First-principles data

CdMgLi2Sb2 (P-4m2, no. 115) by r2SCAN0 -> average volume per atom 24 A^3/atom
HfSSe (P3m1, no. 156), 4 GPa by optB88-vdW -> calculated lowest direct band-gap energy E_dir 0.914 eV
TiTa4N5 (P-6m2, no. 187) by HISS -> average volume per atom 10 A^3/atom
Ni2In (Fd-3m) by RPA@r2SCAN -> heat of formation 0.0 eV atom⁻¹
AgW5 (Cmmm, no. 65), (001) biaxial strain, ε_∥ = +2%, ε_⊥ = 0 by HSE -> calculated band gap 0.0 eV
Ag2PdY3 (P4/mmm, no. 123), 1 GPa by r2SCAN-L -> density of states within about 0.2 eV of the Fermi energy 0.718 states/eV per atom
Ga5InAs6 (P3m1, no. 156) by GFN1-xTB (tight binding) -> C44 20.85 GPa, Poisson's ratio ν_H in the Hill approximation 0.299, estimated Vickers hardness (empirical correlation) 4.125 GPa, longitudinal sound velocity v_l (polycrystalline) 4.268 km s⁻¹, polycrystalline shear wave velocity 2.287 km s⁻¹, θ_D from the mean sound velocity 262.9 K
Cu2CdGeSe2Te2 (Fmm2) by r²SCAN -> average volume per atom 26 A^3/atom
CoRuY4 (I422, no. 97) by WC -> calculated band gap 0.0 eV
Cd2HgSTe2 (Imm2) by r²SCAN -> lowest zone-center optical phonon frequency (negative if imaginary) 18.14 cm-1, average κ_L at room temperature 0.869 W/m-K, isotopically pure lattice thermal conductivity κ_pure at room temperature, averaged over x, y and z 0.872 W/m-K
NiSbO2 (C2221), +3% uniaxial strain along [100] by r²SCAN -> a-axis length 5.327 Å, length of lattice vector b 8.528 Å, c-axis lattice parameter 4.849 Å, density ρ 6.405 g/cm³, average nearest-neighbor distance 2.016 Å, shortest O–neighbor distance in the first coordination shell 2.013 Å
AuLa2Ge (Amm2, no. 38) by GGA-PBEsol -> Poisson's ratio ν_H in the Hill approximation 0.331, longitudinal sound velocity v_l (polycrystalline) 3.456 km s⁻¹, polycrystalline shear wave velocity 1.736 km s⁻¹, θ_D from the mean sound velocity 194.3 K
Ta2HfN (P4/nmm, no. 129) by PET-OMat-S (machine-learned potential) -> G_VRH 82.97 GPa, Hill Young's modulus E_H 219.3 GPa, C11 286.4 GPa, C12 148.2 GPa, C13 164.1 GPa, C33 322.4 GPa
NbHf2TiC2 (Pm, no. 6) by GGA-PBEsol -> density of states within about 0.2 eV of the Fermi energy 0.586 states/eV per atom, G_VRH 66.20 GPa, Hill Young's modulus E_H 174.9 GPa, direction-averaged Drude plasma frequency 3.680 eV, orientation-averaged ρλ product 13.56 10⁻¹⁶ Ω m², Poisson's ratio ν_H in the Hill approximation 0.321
Li4MgP2 (P42/mnm, no. 136) by r²SCAN (remark: doubtful: two programs disagree under PBEsol) -> calculated band gap 0.5 eV
NbScO4 (C2/m, no. 12), ε_biax = +0.8% in the (001) plane by r²SCAN -> average volume per atom 14 A^3/atom
ZnPb3S2Se2 (Pmm2) by HSE (remark: doubtful) -> hole effective mass m_h* harmonically averaged over directions 0.225 mₑ
ZnCd2MgSe4 (P3m1, no. 156) by HSE (remark: doubtful: it includes the strain energy of another functional's geometry) -> heat of formation -0.9 eV atom⁻¹
AlScYZn (F-43m, no. 216) by GGA-PBEsol -> resistivity ρ at 300 K 31 μΩ-cm
Zn3Pd2Zr (P4mm, no. 99) by GGA-PBEsol -> density of states within about 0.4 eV of the Fermi energy 0.583 states/eV per atom, highest Γ-point phonon frequency of the simulation cell 211.7 cm-1
ScY4 (I4/m, no. 87) by PET-MAD-S 1.6 (machine-learned potential) -> heat of formation 0.1 eV atom⁻¹
Hg3Cd3Se2Te4 (Cm, no. 8) by r²SCAN (remark: without LO-TO splitting) -> highest Γ-point phonon frequency 173 cm-1
CaTl2F4 (I4/mmm, no. 139) by r²SCAN -> hole effective mass m_h* harmonically averaged over directions 1.872 mₑ
CaK2H3F (Immm, no. 71), ε_biax = +1% in the (001) plane by GGA-PBEsol (remark: without LO-TO splitting) -> highest Γ-point phonon frequency 1226 cm-1